Calculated properties

formula & system & theory & remark & mean Al-O bond length between added atoms and the substrate [Å] & mean Sc-O bond length between added atoms and the substrate [Å] \\
\hline
ScAl (110) face, CsCl-type, carrying 16.3 deposited oxygen atoms per square nanometre, put down at random and annealed & configurational average (2 samples), supercell area A = 128 Å² & r2SCAN & the bare face reconstructs in this cell & 1.83 & 2.12 \\